With HSE12, we obtain for the (10-10) surface of AgF (P63/mmc) (7.9 Å film) an electron affinity of 4.66 eV.